## MgSiO3 post-perovskite, Co at the Mg position (Co_Mg), on 1 of 6 sublattice sites
mTASK results
calculated widest gap near the Fermi level: 2.967 eV
calculated gap between filled and empty levels: 2.967 eV
observed: undoped MgSiO3 (enstatite, Pbca): band gap = 8.8 eV (300 K, normal-incidence specular reflectance)